First-principles data

rutile TiO2, vanadium at the Ti position, spin state with total moment 1 μB for defect charge 0 and 2 μB for defect charge -1 / r²SCAN + one-dimensional multiphonon theory with HSE06 coupling (remark: depends on the cell's size; the host also self-traps holes; other routes probably dominate; depends on where the coupling is taken; such values missed their lab check badly, and real capture can be far faster) / direct non-radiative multiphonon capture cross-section for holes at 300 K, defect initially in charge state -1: 2.9e-19 cm²
nitrogen vacancy near the Al2O3/Al0.25Ga0.75N(0001) interface, 3.5 Å into the Al0.25Ga0.75N from interface 2, the N face, (000-1), of Al0.25Ga0.75N against Al2O3, at a site bonded to 4 Ga, Fermi level at the VBM of Al0.25Ga0.75N, against N2 molecules / HISS (remark: one site in one model; not converged with the cell's size; not checked against measurements) / ΔHf (q = +3): -2.50 eV
gallium nitride GaN, (As_N + Ca_Ga) complex, charge 0, spin 1/2, about C3v symmetry, nucleus: Ga with 3 N at 1.91 to 1.95 Å and 1 As at 2.28 Å, 2.28 Å from the atom with the most spin, mean of 3 alike / DD-PBE0 on HSE06 geometries (remark: the isotropic part lacks core polarization) / isotropic hyperfine parameter a(⁶⁹Ga): -49.1 MHz / b(⁶⁹Ga) (axial hf term, A∥ = a + 2b): 2.61 MHz
the aqueous cleavage of the Si-O bond of SiH(GeH3)2-OH (a cluster model of SiGe) by HF with H3O⁺, 3 further explicit waters, etchant at 1 mol/L, its parts already together, an alternative to the lowest path found, direct path with no adduct / LC-ωPBE-D3(BJ)/SMD//B3LYP-D4 (remark: this method missed its lab check) / ΔG‡ at 25 °C (maximum rise in G from the reactants or any prior minimum): 44.9 kJ/mol
Cu [Fm-3m, no. 225], Br diffusing interstitially, along the migration path, Br displaces a host Cu atom and occupies its site / PBEsol on rescaled r²SCAN geometries (remark: not checked against measurements; the small cell strains the interstitial, raising its energy; the small cell strains the saddle, raising its energy; one hop wasn't confirmed by a DFT saddle, so a barrier may be higher) / activation barrier for 3D migration neglecting zero-point vibrational energy: 0.38 eV / energy barrier to diffusion in 3D with zero-point vibrational energy from r2SCAN: 0.35 eV
iridium oxide IrO2 [P4_2/mnm, no. 136], (110) cleavage, structure type: rutile / DFT-r2SCAN (remark: this method missed its lab check; may be of another magnetic state; leaves out plastic flow and lattice trapping) / Griffith K_Ic for the least tough crack-front direction: 0.91 MPa m^0.5 / mode I critical stress intensity factor from the Griffith criterion, maximized over crack-front directions: 1.21 MPa m^0.5
clean Ta(110), ordered monolayer of the carboxylic acid C8H8O2 (R-COOH → RCOO* + ½ H2, R = benzyl), grafting density 5.21 molecules/nm², 2 per simulation cell / rev-vdW-DF2 (remark: not checked against measurements) / Φ_bare: 5.00 eV
clean Ni(111), surface Ni atom (bonded to 9 Ni, and to C of the adsorbate; 0.1 Å above the adsorbate-free surface's top heavy atom; one of 4 alike) beside the adsorbed product of the step CoCp(CO)2 → Co(C5H5)(CO)* + CO*, adsorption density 1.20 nm⁻² / PBEsol ΔSCF on r²SCAN+rVV10 geometries (remark: its lab check passed, but had no case like this; its calibration, in a metal, may not carry over; the product may have lower forms; about the mean of a spin-split line) / BE(Ni 2p3/2) relative to the Fermi edge with single-line experimental calibration: 852.15 eV
Ga-Zn-O in the amorphous phase (Ga:Zn at. ratio 1:1), O atom (neighbours Ga at 1.87 Å (which has 5 O), Zn at 1.94 Å (4 O), Ga at 2.07 Å (5 O), Zn at 2.21 Å (5 O)), melt-quench model no. 8, without defects, 1 eV smearing, energy calibration from the experimental ZnO peak position / r²SCAN with a full core hole (remark: such values missed their lab check; a learned potential made the glass) / rising-edge energy at 0.25 Mb in the O K-edge absorption spectrum: 532.34 eV / normalized first moment of the O K-edge XAS spectrum over 528–548 eV: 539.11 eV / oxygen K-edge absorption peak energy (1st of 3 peaks): 534.4 eV / energy of the 2nd of 3 peaks in the O K-edge XANES: 539.3 eV / O K-edge XANES peak position (peak 3 of 3): 541.4 eV
clean Mo(110), band of the C-H stretch of CH3 bonded to Mo and Si (the 2nd highest in wavenumber of 3 such; one mode per cell) at the reacting site before the step F* + SiMe3* → SiMe3F (earlier: SiMe3F dissociates at its bond to F), A_cell = 1.1 nm² / r²SCAN+rVV10 (remark: such values missed their lab check in r2SCAN+rVV10) / harmonic frequency: 2672 1/cm / anharmonic frequency (Morse estimate): 2541 1/cm / ω_harm (D in place of H): 1950 1/cm
zinc indium gallium oxide ZnInGaO4 [R3m, no. 160], Pt_Zn, modeled as ordered, defect of charge +2 with 2 unpaired spins, ignoring phonon scattering by free carriers, mean over all directions / PBEsol (partly with r²SCAN force constants) + T-matrix and Boltzmann transport (remark: the same calculation in r2SCAN missed its lab check on dopants that give free carriers; the defect's scattering is probably a little low; leaves out scattering by the defect's spin or reorientation; the real, disordered material conducts heat much less well) / defect density threshold for 10% suppression of κph at T = 300 K: 9.8e+18 per cm³ / defect density threshold for 50% suppression of κph at T = 300 K: 2.2e+20 per cm³
Al3Lu intermetallic [Pm-3m, no. 221], (N_i + Vac_Al) complex / RPBE + defect scattering theory (remark: not checked against measurements) / specific residual resistivity (dilute limit): 18.4 μΩ cm per at.%
amorphous ZrF4 (a-ZrF4), reaction Zr* + 4 F* + 2 HBr(g) → Zr vacancy + ZrF2Br2(g) + 2 HF(g) at a top Zr atom (originally bonded to 6 F), A = 1.39 nm² per surface cell / r²SCAN+rVV10 (remark: this method missed its lab check on which materials etch; one site of one small amorphous model) / overall ΔE per removed atom: 3.33 eV
monoclinic HfO2 [P2_1/c, no. 14], (Sc_Hf + Ta_Hf) complex, charge -1, spin 1/2, about C1 symmetry, nucleus: Sc with 7 O at 2.06 to 2.34 Å, part of the defect, 3.25 Å from the atom with the most spin / DFT-HSE06 (remark: transition-metal guests' couplings missed their lab check) / Fermi contact hyperfine coupling of ⁴⁵Sc: 4.95 MHz / anisotropic hyperfine constant b of ⁴⁵Sc (A∥ = a + 2b): 0.59 MHz
Si3Ge (P-4m2) with a substitutional Ga concentration of 2.5×10²⁰/cm³ (0.694% of Si lattice sites), chemically ordered alloy, neutral supercell dopants, site coordinated by 2 Si + 2 Ge, host r2SCAN lattice constants, mm2 site symmetry / DFT-r2SCAN (remark: the same calculation in HSE06 missed its lab check; another form is close in energy, and other methods may prefer it) / relative SOC shift of the hole optical mass in the pristine crystal under equivalent rigid-band hole doping: 11 %
dissociation of adsorbed N2H4 into adsorbed NH2NH and H on NH-precovered Ir(211) (9.1 NH per nm²), lateral cell area: 1.09 nm² / RPBE//rev-vdW-DF2 (remark: the layer rearranges into a higher form than its reference, and a lower one may exist) / energy barrier for the surface reaction from the adsorbed initial state: 1.23 eV / reverse activation barrier from the separately adsorbed products: 0.81 eV / ΔEa,app (covered − clean), with gas-phase reference states: 1.51 eV
clean (110) surface of InAs, N atom (in H3N2; bonded to H and N, and to In of the surface) of the adsorbed product of the step N2H4 → NHNH2* + H* (N2H4 dissociates at a bond to H), adsorption density 0.64 nm⁻² / HSE06 ΔSCF on r²SCAN+rVV10 geometries (remark: its lab check passed, but had no case like this; the product may have lower forms) / N 1s binding energy (referenced to the vacuum level of the adsorbate-free surface, calibrated to one measured line): 402.49 eV
a-In–Ga–Zn–O with cation ratio In:Ga:Zn = 2:1:3, O atom (bonded to 1 In and 3 Zn at 1.93 to 2.23 Å), undefected host, quenched structure no. 6 / HSE06 on r²SCAN geometries (remark: such values missed their lab check; a learned potential made the glass) / C_Q (e²qQ/h) of ¹⁷O: -3.01 MHz
gas-phase dissociative electron attachment e⁻ + GaBr3(NHMe2) → GaBr3⁻ + HNMe2 / CCSD(T)//ωB97X-D3(BJ) (remark: not checked against measurements) / thermochemical onset at 0 K: -0.36 eV
In-Ga-O in the amorphous phase (In:Ga at. ratio 2:1), H atom (of a hydroxyl; nearest O at 0.971 and 2.20 Å; its O has In at 2.23 Å (which has 6 O), In at 2.26 Å (5 O)) at interstitial H (charge +1; as a hydroxyl; nearest metals In at 2.6 Å, In at 2.6 Å, In at 2.8 Å, Ga at 2.8 Å and Ga at 3.0 Å) / DFT-r2SCAN (remark: such values missed their lab check, which had only other elements; a learned potential made the glass) / nuclear quadrupole coupling constant C_Q of ²H: 0.285 MHz / η (EFG): 0.08
cassiterite (SnO2), Tc_Sn, charge +1, spin 1, about C2h symmetry, nucleus: O with 1 Tc at 1.99 Å and 2 Sn at 2.09 to 2.10 Å, 1.99 Å from the atom with the most spin, mean of 2 alike / DFT-HSE06 / ¹⁷O isotropic hyperfine coupling constant: -1.77 MHz / anisotropic part b of the ¹⁷O hyperfine interaction (A∥ = a_iso + 2b): -4.48 MHz / eQV_zz/h at the ¹⁷O nucleus: 5.90 MHz / quadrupole asymmetry parameter: 0.16 / Voronoi spin population of the atom: 0.084 electrons / atomic s spin population ρs (PAW sphere): 0.001 electrons
indium phosphide InP, Na_In, charge -1, spin 1/2, about C3v symmetry, nucleus: In with 4 P at 2.55 to 2.56 Å, 6.18 Å from the atom with the most spin, mean of 3 alike / DFT-HSE06 (remark: the isotropic part lacks core polarization) / principal ¹¹⁵In hyperfine coupling constant of smallest magnitude: -4.50 MHz / indium-115 hyperfine tensor eigenvalue with the second-largest absolute value: -5.12 MHz / principal ¹¹⁵In hyperfine coupling constant of largest magnitude: 7.66 MHz
reaction Ti(CH3)2Cp2* → Ti(cyclo[CCHCHCHCH])(CH3)2(Cp)* + H* on Si/Ti-terminated Ti5Si3(0001) / harmonic transition-state theory on rev-vdW-DF2 (remark: this method missed its lab check on barriers; the program warned about an electronic state; an adsorbate's ring lies on the surface, and has nearly left its metal; the barrier may be too low, as DFT didn't follow the whole path) / log10 of the reverse rate constant in s⁻¹ at 300 °C, per site at unit coverages: -4.8
m-ZrO2, (C_O + Hf_Zr) complex, charge +1, spin 1/2, on the O site with 3 Zr at a mean 2.09 Å, about C1 symmetry, nucleus: Zr with 7 O at 2.04 to 2.29 Å, 3.15 Å from the atom with the most spin / PBEsol on HSE06 geometries (remark: the isotropic part is numerically unsure by about 3 MHz; the isotropic part lacks core polarization) / a_iso(⁹¹Zr): -18.3 MHz
CuAl2 intermetallic [I4/mcm, no. 140], suspended (100)-oriented film, 0.8 nm in thickness,, 8 atomic layers, Al termination on both faces, as-cut d12 = 1.09 Å to the subsurface Al layer, ordered O overlayer on the top face, coverage 3.5 atoms nm⁻², T = 300 K, I ∥ [001], atomic-sphere projection / DFT-r2SCAN (remark: partly reconstructed from the ideal cut) / ballistic conductance projected onto layer 6 from the top (Cu), normalised to the total: 22.4 % / ballistic conductance projected onto layer 7 from the top (Al), normalised to the total: 10.1 % / ballistic conductance projected onto layer 8 from the top (Al), normalised to the total: 7.3 %
gallium phosphide GaP, (Cd_Ga + O_P) complex, ground-state configuration in each charge state / DFT-HSE06 (remark: not checked against measurements) / CTL (0/-2) referenced to the valence band edge, cell volume changed hydrostatically by -1.5%: 1.886 eV / CTL (0/-2) referenced to the valence band edge, cell volume changed hydrostatically by +1.5%: 1.856 eV / charge transition level ε(0/-2) relative to the VBM at -2% biaxial strain in the (001) plane, most favorable defect orientation: 1.698 eV / charge transition level ε(0/-2) relative to the VBM at +2% biaxial strain in the (001) plane, most favorable defect orientation: 1.661 eV / (0/-2) charge transition level above the VBM at -1% strain under uniaxial stress along [110], most favorable defect orientation: 1.794 eV / (0/-2) charge transition level above the VBM at +1% strain under uniaxial stress along [110], most favorable defect orientation: 1.804 eV
tetragonal GeO2, Cd_Ge, spin state with total moment 1 μB for defect charge -1 and 0 μB for defect charge -2 / DFT-HSE06 (remark: such energies were too low in their lab check) / Eem for electron capture at q = -1 (vertical, if radiative): 1.56 eV / vertical defect-to-conduction-band transition energy, initial charge -2: 3.07 eV / Eem for hole capture at q = -2 (vertical, if radiative): 0.70 eV / vertical absorption energy for exciting a valence band electron to the defect at charge -1: 2.21 eV
titanium nitride TiN [Fm-3m, no. 225], C adatom on the (100) surface, C bound to 1 terrace N midway between steps, C–C spacing 8.4 Å parallel to the steps, which run along [010] between 10.5 Å terraces on non-reconstructed vicinal (501) / DFT-PBEsol (remark: not checked against measurements; the surface rearranges with the guest at the step, so a lower structure may exist) / ΔE vs. lowest-energy terrace site: 0.02 eV
product complex of the gas-phase abstraction MoCp2Cl2 + H → MoCp2Cl + HCl, doublet spin state / ωB97X-D3(BJ) / length of the Mo–Cl bond that is cleaved in the reaction: 3.96 Å / Mayer bond index of the Mo-Cl bond that the reaction cleaves: 0.05 / hydrogen–chlorine distance for the bond that the reaction forms: 1.30 Å / Mayer bond index of the H-Cl bond that the reaction creates: 0.89
R3m-phase InGaZnO4 doped on the Zn site at As/(As + Zn) = 11.1 at.% (1.4×10²¹ As atoms/cm³), crystal whose Ga and Zn sit in distinct layers, charge-neutral dopants in a periodic supercell, lattice of the undoped host from r2SCAN, local symmetry 1, spin-orbit omitted / DFT-r2SCAN (remark: not checked against measurements; another form is close in energy, and other methods may prefer it) / scattering potential of the dopant for conduction electrons (product of cell volume and r.m.s. matrix element, wave vector change 0.73 Å⁻¹, 1.51 eV from the band edge): 89 eV Å³
the intermediate in the aqueous oxidation of the Si-Ge bond of Si(GeH3)(OH)2-GeH3 (a cluster model of SiGe) by H2O2, 1 further explicit water, etchant at 1 mol/L, multistep oxidation; at this point: adduct / ωB97M-V/SMD//B3LYP-D4 / Wiberg index of the scissile Si–Ge bond to the leaving group: 0.77 / IAO net charge q(Si) of the central atom: 1.21 e / IAO charge on the leaving Ge: 0.09 e
bare GaAs(110) slab, etch step *GaCl2 + HCl(g) → *GaCl2-Cl + H (on 1 As), where Cl is shared with Ga (HCl splitting its H-Cl bond; once the site has reacted with 2 HCl), 1.35 nm² slab model / r²SCAN+rVV10 (remark: the molecule first splits at other atoms) / zero-point correction to the activation barrier (from an intermediate): -0.02 eV / zero-point vibrational energy (ZPVE) contribution to the transition state energy relative to isolated reactants: -0.04 eV